First-principles data

Task: estimate the HSE06@PBE result for the InGa$_{2}$N$_{3}$(100) surface (Cmc2$_{1}$, orthorhombic) (10.0 Å slab).
Answer: calculated band gap 2.15 eV